DFT results

According to transition-state theory on HSE06-D3(BJ)//r2SCAN+rVV10 (no better than guessing on published processes), the initial uptake of Si3H8 with no inhibitor on (2×1)-reconstructed Si0.5Ge0.5(100) with every dimer atom capped by one Cl, versus a-SiO2 bearing 4.1 OH nm⁻² (precursor gas at 10 Pa) (remark: r2SCAN+rVV10 missed its lab check on sticking probabilities; first steps on ideal surfaces, not a film's selectivity; one patch of a glass that a learned potential made; the limits are for a further step that takes 1 s or no time; the slab has a lower form; this approach missed its lab check on selectivity; uptake on Cl-terminated SiGe may be too low) has a lower limit of log10 of the uptake rate on Cl-terminated SiGe over that on SiO2 (400 °C) of -4.9, a lower limit of log10 of the uptake rate on Cl-terminated SiGe over that on SiO2 (500 °C) of -4.2, a lower limit of log10 of the uptake rate on Cl-terminated SiGe over that on SiO2 (600 °C) of -3.7, a upper limit of log10 of the uptake rate on Cl-terminated SiGe over that on SiO2 (400 °C) of -1.5, a upper limit of log10 of the uptake rate on Cl-terminated SiGe over that on SiO2 (500 °C) of -1.3 and a upper limit of log10 of the uptake rate on Cl-terminated SiGe over that on SiO2 (600 °C) of -1.1.